First-principles data

At the MS1 level, a neutral vacant Pt site (VPt) in hexagonal intermetallic Zr₂PtPdAl₂ (P-6m2) (36-atom simulation cell) shows a N(E) within ~0.4 eV of E_F of 0.587 states/eV per atom.
At the r²SCAN level, orthorhombic intermetallic TiTaRuCo₅ (Pmm2) shows a N(E) within ~0.4 eV of E_F of 1.041 states/eV per atom.
According to r²SCAN, cubic intermetallic RuIr₃ (Pm-3m) has a N(E) within ~0.4 eV of E_F of 0.857 states/eV per atom.
According to PBEsol, neutral interstitial B (Bᵢ) in tetragonal intermetallic Sc₂ZrPd₃ (P4/mmm) (24-atom simulation cell) has a N(E) within ~0.4 eV of E_F of 0.680 states/eV per atom.
According to vdW-DF, P at the C position (PC) in hexagonal ordered Nb₂CSi₀.₅Ge₀.₅ (P-6m2) (substituted fraction x = 1/8) has a N(E) within ~0.4 eV of E_F of 0.394 states/eV per atom.
At the rev-vdW-DF2 level, a neutral vacant Sb site (VSb) (5-fold site) in tetragonal Ba₂Pd₄SnSb₃ (barium palladium tin antimonide) (P-4m2) (30-atom simulation cell) shows a N(E) within ~0.4 eV of E_F of 0.478 states/eV per atom.
According to r²SCAN, CeAu4Zn2 (I4/mmm) has a N(E) within ~0.4 eV of E_F of 0.531 states/eV per atom, a degree of spin polarisation around E_F of 29.02 % and a maximum local spin moment of 0.924 μ_B.
According to r²SCAN, Zr at the Sc position (ZrSc) in tetragonal intermetallic BaSc₂Pt₂ (I4/mmm) (substituted fraction x = 1/10) (remark: doubtful: the average over energy may be far from the value at the Fermi level itself, and can even change the other way) has a N(E) within ~0.4 eV of E_F of 0.812 states/eV per atom.
According to HSE06, tetragonal intermetallic VPd₈ (I4/mmm) has a N(E) within ~0.4 eV of E_F of 0.671 states/eV per atom.
At the optPBE-vdW level, N at the O position (NO) in cubic Y₄O (yttrium oxide) (Pm-3m) (substituted fraction x = 1/8) shows a N(E) within ~0.4 eV of E_F of 1.209 states/eV per atom.
According to LDA (VWN), W substituting for Zr in ZrS (P4/nmm) (25% W) (remark: doubtful: the average over energy may be far from the value at the Fermi level itself, and can even change the other way) has a N(E) within ~0.4 eV of E_F of 0.677 states/eV per atom.
At the PBEsol level, Cd at the Mg position (CdMg) in trigonal intermetallic MgYIn (P31m) (substituted fraction x = 1/9) shows a N(E) within ~0.4 eV of E_F of 0.342 states/eV per atom.
According to HSE06, hexagonal intermetallic Ba₄MgAg₂ (P6₃/mmc) has a N(E) within ~0.4 eV of E_F of 0.816 states/eV per atom.
At the vdW-DF-C09 level, orthorhombic Zr₄C₃ (zirconium carbide) (Cmmm) shows a N(E) within ~0.4 eV of E_F of 0.433 states/eV per atom.
According to HSE06, Li at the Zn position (LiZn) (next to 1 Rh, 9 Ti and 4 Zn) in tetragonal intermetallic Ti₃RhZn₂ (P4mm) (substituted fraction x = 1/8) has a N(E) within ~0.4 eV of E_F of 0.452 states/eV per atom.
At the PBEsol level, As at the Nb position (AsNb) in cubic Nb₃Te (niobium telluride) (Pm-3n) (with 4.17% arsenic) shows a N(E) within ~0.4 eV of E_F of 0.551 states/eV per atom.
According to optPBE-vdW, a neutral vacant W site (VW) (site 1 of 3) in monoclinic W₃Si₅C₈ (Pm) (64-atom simulation cell) (remark: doubtful: the result may owe much to the strain of another method's geometry) has a N(E) within ~0.4 eV of E_F of 0.283 states/eV per atom.
At the PBEsol level, In at the Al position (InAl) (site 3 of 3) in monoclinic intermetallic Co₅NiAl₆ (P2/m) (substituted fraction x = 1/18) shows a N(E) within ~0.4 eV of E_F of 0.558 states/eV per atom.
At the PBEsol level, Hf at the Ca position (HfCa) in rhombohedral intermetallic Ba₃CaAu (R-3m) (substituted fraction x = 1/7) shows a N(E) within ~0.4 eV of E_F of 1.368 states/eV per atom.
At the r2SCAN-L level, a neutral Te-on-Se antisite (TeSe) (site 2 of 4) in trigonal ordered Hf₀.₅Zr₀.₅SeTe (P3m1) (48-atom simulation cell) shows a N(E) within ~0.4 eV of E_F of 0.215 states/eV per atom.
According to HISS, Au substituting for Co in CoPtGe2 (P21/m) (1 in 8) has a N(E) within ~0.4 eV of E_F of 0.146 states/eV per atom.
According to r²SCAN, Fe at the Ir position (FeIr) in tetragonal IrCoSi (iridium cobalt silicide) (P4/nmm) (substituted fraction x = 1/8) (remark: doubtful: the cells may be in different spin or electronic states, so their differences needn't come from the stated change) has a N(E) within ~0.4 eV of E_F of 0.601 states/eV per atom and a total spin magnetic moment of the cell of 14.67 μ_B.
At the r2SCAN+D3(BJ) level, hexagonal Ta₅MoN₆ (tantalum molybdenum nitride) (P-6) shows a N(E) within ~0.4 eV of E_F of 0.280 states/eV per atom.
At the r2SCAN+rVV10 level, Pb at the Cu position (PbCu) (site 2 of 2) in tetragonal Cu₃SbSe₄ (I-42m) (with 8.33% lead) shows a N(E) within ~0.4 eV of E_F of 0.395 states/eV per atom.
At the MVS level, a neutral vacant Cu site (VCu) in cubic intermetallic TiRhCuAl (F-43m) (32-atom simulation cell) shows a N(E) within ~0.4 eV of E_F of 0.705 states/eV per atom.
According to r²SCAN, hexagonal intermetallic SrZn₃Ga₂ (P6/mmm) has a N(E) within ~0.4 eV of E_F of 0.306 states/eV per atom.
According to SOGGA, tetragonal intermetallic LaGa₆Al (P4/mmm) has a N(E) within ~0.4 eV of E_F of 0.352 states/eV per atom.
According to HSE06, Ni at the Fe position (NiFe) in orthorhombic UFe₂B₆ (uranium iron boride) (Immm) (with 25% nickel) has a N(E) within ~0.4 eV of E_F of 0.203 states/eV per atom, a degree of spin polarisation around E_F of -18.63 %, a total spin magnetic moment of the cell of 9.384 μ_B and a maximum local spin moment of 2.137 μ_B.
According to N12, a neutral Mg-on-Zn antisite (14-fold site) in MgCu3Zn9 (P-1) (26-atom cell) has a N(E) within ~0.4 eV of E_F of 0.284 states/eV per atom.
According to optB88-vdW, triclinic Hf₃Ta₂S₂Se₈ (P1) has a N(E) within ~0.4 eV of E_F of 0.303 states/eV per atom.
At the PBEsol level, Sb substituting for Si (site 7 of 11) in Si11C3 (Cm) (1 in 33) shows a N(E) within ~0.4 eV of E_F of 0.219 states/eV per atom.
At the PBEsol level, Ga at the Si position (GaSi) (next to 3 Fe, 1 Si and 5 Ti) in monoclinic FeTi₂Si₂ (iron titanium silicide) (C2/m) (substituted fraction x = 1/12) (remark: doubtful: the average over energy may be far from the value at the Fermi level itself, and can even change the other way) shows a N(E) within ~0.4 eV of E_F of 0.686 states/eV per atom.